First-principles data

Compound	System	Method	Remark	Core-level N 1s binding-energy shift (relative to N bonded to C and Mo in gaseous Mo(NtBu)2(NMe2)2) [eV]
α-cristobalite SiO2(101) surface with 4.9 single silanol groups per nm²	N atom (in C10H23MoN3; bonded to C and Mo; accepting an H bond from O; one of 2 alike) of the adsorbed product of the step O-Mo(NtBu)2(NMe2)* + O → O-Mo(NtBu)2(NMeCH2)* + OH (earlier: Mo(NtBu)2(NMe2)2 binds at O-H and loses NMe2 as HNMe2), surface coverage 0.61 nm⁻²	HSE06 ΔSCF on r2SCAN+rVV10 geometries	not checked against measurements; the product may have lower forms	0.45